DFT results

Within r2SCAN, WCo8 (I4/mmm) is found to have a magnetization of 1.42 T and a spin polarization at the Fermi level of -33 %. Within r2SCAN+SOC, C6H13NO2 (P1) is found to have a spin splitting of the valence band of 3 meV and a spin splitting ΔCB of 0.00 meV.